Computed values

Calculations on a neutral Y vacancy (site 1 of 3) in Y5CN4 in R-3m (30-atom cell) with r2SCAN yield a mean outward NN displacement Δr around the defect of 0.217 Å and a greatest distance moved by any host atom of 0.217 Å. Calculations on a neutral Ni vacancy (12-fold site) in MgNi3 in P-4m2 (24-atom cell) with r2SCAN yield a mean outward NN displacement Δr around the defect of -0.012 Å and a greatest distance moved by any host atom of 0.098 Å. With r2SCAN, we obtain for a neutral Ti-on-Sc antisite in ScTiPd2 in P4/mmm (32-atom cell) a mean outward NN displacement Δr around the defect of -0.070 Å and a greatest distance moved by any host atom of 0.133 Å. With r2SCAN, we obtain for a neutral vacant In site (VIn) in MgAuIn in No. 189 (supercell size: 27 atoms) a mean outward NN displacement Δr around the defect of -0.106 Å and a greatest distance moved by any host atom of 0.273 Å.